Task: estimate the optB88-vdW//r2SCAN+rVV10 result for the reaction Mo(CO)6 → Mo(CO)5* + CO at a full inhibitor layer of butanoic acid (bound by nPrCOOH + OH* → C4H7O2* + H2O; 3.4 per nm²) on amorphous SiO2 with 4.1 OH per nm² (1.45 nm² cell) (remark: not checked against measurements; one patch of a glass that a learned potential made; the slab has a lower form).
Answer: ΔE‡ relative to the separated reactants 0.75 eV, E$_{TS}$ − E$_{IS}$, with the adsorbed state as initial state (IS) 1.49 eV, shift of the transition-state energy by the inhibitor, inhibited less uninhibited surface, each at its best site 0.61 eV, reaction energy from the separated reactants to the adsorbed products 0.26 eV and E(separated products) − E(separated reactants) 0.67 eV

Task: estimate the optB88-vdW//r2SCAN+rVV10 result for the reaction RuCpEt(CO)2 → Ru(C5H5)Et(CO)* + CO* (RuCpEt(CO)2 = dicarbonyl(cyclopentadienyl)(ethyl)ruthenium) at a full inhibitor layer of acetic acid (bound by AcOH → C2H3O2* + ½ H2; 7.6 per nm²), less one molecule per cell, on Ru (0001), bare (1.57 nm² cell) (remark: not checked against measurements; a structure isn't fully relaxed; from a constrained structure, not a true saddle).
Answer: ΔE‡ relative to the separated reactants 1.93 eV, E$_{TS}$ − E$_{IS}$, with the adsorbed state as initial state (IS) 2.57 eV and shift of the transition-state energy by the inhibitor, inhibited less uninhibited surface, each at its best site 4.49 eV

Task: estimate the optB88-vdW//r2SCAN+rVV10 result for the reaction [C4H9O3P]H* + MoF6 → [C4H9O3P]MoF5* + HF at a full inhibitor layer of butylphosphonic acid (bound by BuPO3H2 → PC4H10O3* + ½ H2; 5.6 per nm²) on clean TiN (100) facet (1.78 nm² cell) (remark: not checked against measurements; from a constrained structure, not a true saddle; its electronic state is in doubt).
Answer: ΔE‡ relative to the separated reactants 3.28 eV

Task: estimate the rev-vdW-DF2 on r2SCAN+rVV10 geometries result for the reaction Si-O + H2O → Si-OH + H-O of one molecule with one Si-O bond in a-SiO_x with x = 1.75 (simulation cell: Si$_{40}$O$_{70}$) (lowest found in a search over such bonds) (remark: barely checked against measurements; the glass is a bond-switching model; probably about 0.2 eV too low, to judge by coupled cluster on molecules).
Answer: transition-state energy relative to the gas-phase molecule and pristine glass 0.34 eV

Q: What does r2SCAN+rVV10 give for the reaction HfCp(NMe2)3 → Hf(C5H5)(NMe2)2* + NMe2* (HfCp(NMe2)3 = (cyclopentadienyl)tris(dimethylamido)hafnium) at a full inhibitor layer of HCOOH (bound by HCOOH → CHO2* + ½ H2; 7.4 per nm²) on bare W(110) (1.48 nm² cell) (remark: not checked against measurements; from a constrained structure, not a true saddle; the inhibitors move aside, over an unknown barrier)?
A: The ΔE‡ relative to the separated reactants is 3.82 eV, the E$_{TS}$ − E$_{IS}$, with the adsorbed state as initial state (IS) is 4.75 eV and the shift of the transition-state energy by the inhibitor, inhibited less uninhibited surface, each at its best site is 6.78 eV.

Task: estimate the rev-vdW-DF2//r2SCAN+rVV10 result for the reaction O-H* + Si3H8 → O-SiH(SiH3)2* + H2 on non-crystalline Al$_2$O$_3$ with 7.2 surface OH groups per square nanometer (1.11 nm² cell) (remark: r2SCAN+rVV10 missed its lab check on barriers; a higher saddle may lie on the way; one patch of a glass that a learned potential made; other bonds change too; the slab has a lower form).
Answer: ΔE‡ relative to the separated reactants 0.24 eV

Task: estimate the rev-vdW-DF2//r2SCAN+rVV10 result for the reaction O-H* + HfCl4 → O-HfCl3* + HCl at a full inhibitor layer of HCOOH (bound by HCOOH + OH* → CHO2* + H2O; 6.7 per nm²), less one molecule per cell, on amorphous HfO2 with 6.7 OH per nm² (1.19 nm² cell) (remark: not checked against measurements; from a constrained structure, not a true saddle; one patch of a glass that a learned potential made).
Answer: ΔE‡ relative to the separated reactants 1.27 eV, E$_{TS}$ − E$_{IS}$, with the adsorbed state as initial state (IS) 2.36 eV and shift of the transition-state energy by the inhibitor, inhibited less uninhibited surface, each at its best site 2.59 eV

Q: What does r2SCAN+rVV10 give for the reaction Hf(OtBu)4 → Hf(OtBu)3* + OtBu* (Hf(OtBu)4 = tetrakis(tert-butoxo)hafnium) at a full inhibitor layer of acetylacetone (enol) (bound by Hacac → C5H7O2* + ½ H2; 2.7 per nm²) on bare Cu(111) (1.48 nm² cell) (remark: not checked against measurements; an unconfirmed saddle; the inhibitors move aside, over an unknown barrier)?
A: The ΔE‡ relative to the separated reactants is 1.12 eV, the E$_{TS}$ − E$_{IS}$, with the adsorbed state as initial state (IS) is 1.88 eV and the shift of the transition-state energy by the inhibitor, inhibited less uninhibited surface, each at its best site is 2.15 eV.

Q: What does RPBE//r2SCAN+rVV10 give for the reaction AcOH → C2H3O* + O* + H* (in which further bonds part too; AcOH = acetic acid) on Mo (110), bare (1.12 nm² cell) (remark: r2SCAN+rVV10 missed its lab check on barriers)?
A: The ΔE‡ relative to the separated reactants is 0.02 eV.

Task: estimate the HSE06-D3(BJ)//r2SCAN+rVV10 result for the reaction HfCl4 → HfCl3* + Cl* at a full inhibitor layer of 3-hexyne (bound by hexyne + H* → C6H11*; 2.8 per nm²), less one molecule per cell, on Cu$_2$O(100) surface bearing 5.6 bridging OH groups per nm², representing the native oxide of copper (1.43 nm² cell) (remark: not checked against measurements; from a constrained structure, not a true saddle).
Answer: ΔE‡ relative to the separated reactants -1.30 eV, E$_{TS}$ − E$_{IS}$, with the adsorbed state as initial state (IS) -0.10 eV and shift of the transition-state energy by the inhibitor, inhibited less uninhibited surface, each at its best site -0.02 eV

Task: estimate the r2SCAN+rVV10 result for the reaction [C4H8O]H* + Ru(EtCp)2 → [C4H8O]Ru(EtCp)* + EtCpH (Ru(EtCp)2 = bis(ethylcyclopentadienyl)ruthenium) at a full inhibitor layer of butanal (bound by butanal + H* → C4H9O*; 3.0 per nm²), less one molecule per cell, on monoclinic ZrO$_2$($\bar{1}$11), hydroxylated (4.5 bridging OH per nm²) (1.33 nm² cell) (remark: not checked against measurements; an unconfirmed saddle).
Answer: ΔE‡ relative to the separated reactants 1.61 eV and E$_{TS}$ − E$_{IS}$, with the adsorbed state as initial state (IS) 2.75 eV

Q: What does r2SCAN+rVV10 give for the reaction Si-Si + H2 → Si-H + H-Si of one molecule with one Si-Si bond in amorphous SiC:H with a hydrogen content of 42 at.% (simulation cell Si$_{40}$C$_{44}$H$_{60}$) (at one 2.29 Å bond picked for a low transition state, with the attacked Si bonded to 2 C and 2 Si, and the leaving Si to 1 H, 2 C and 1 Si at angles of 94°, 107° and 116° to the bond) (remark: barely checked against measurements; the glass is a bond-switching model; other bonds change too; probably about 0.2 eV too low, to judge by coupled cluster on molecules)?
A: The transition-state energy relative to the gas-phase molecule and pristine glass is 1.55 eV and the ΔE‡ relative to the molecule's lowest minimum beside the bond is 1.43 eV.

Task: estimate the r2SCAN+rVV10 result for the reaction N-[C3H7Cl2Si]* + Hf(NMe2)4 → N-Hf(NMe2)3* + [C3H7Cl2Si]NMe2 (Hf(NMe2)4 = tetrakis(dimethylamido)hafnium) at a full inhibitor layer of trichloro(propyl)silane (bound by Si(nPr)Cl3 + H* → SiC3H7Cl2* + HCl; 2.6 per nm²), less one molecule per cell, on amorphous Si$_3$N$_4$ film surface with NH$_2$ and NH site densities of 4.3 and 4.3 nm⁻², respectively (1.16 nm² cell) (remark: not checked against measurements; a higher saddle may lie on the way; from a constrained structure, not a true saddle; its edge-sharing tetrahedra may be unusually reactive; one patch of a glass that a learned potential made; the slab has a lower form).
Answer: ΔE‡ relative to the separated reactants 2.08 eV and E$_{TS}$ − E$_{IS}$, with the adsorbed state as initial state (IS) 2.72 eV

Q: What does rev-vdW-DF2//r2SCAN+rVV10 give for the reaction [C4H9S]* + HfCl4 → Cl* + [C4H9S]HfCl3 at a full inhibitor layer of butanethiol (bound by BuSH + OH* → C4H9S* + H2O; 5.2 per nm²), less one molecule per cell, on non-crystalline InGaZnO$_4$ with 6.9 surface OH groups per square nanometer (1.16 nm² cell) (remark: not checked against measurements; from a constrained structure, not a true saddle; one patch of a glass that a learned potential made; the products lie above the transition state; the slab has a lower form; the top may be a constrained point on the way into the layer)?
A: The ΔE‡ relative to the separated reactants is -0.10 eV.

Task: estimate the optB88-vdW//r2SCAN+rVV10 result for the reaction [C4H9S]* + Ru(tmm)(CO)3 → [C4H9S]Ru(tmm)(CO)2* + CO (Ru(tmm)(CO)3 = tricarbonyl(trimethylenemethane)ruthenium) at a full inhibitor layer of butanethiol (bound by BuSH → C4H9S* + ½ H2; 5.4 per nm²) on Pt (111), bare (1.67 nm² cell) (remark: not checked against measurements; from a constrained structure, not a true saddle).
Answer: ΔE‡ relative to the separated reactants 4.68 eV and E$_{TS}$ − E$_{IS}$, with the adsorbed state as initial state (IS) 5.22 eV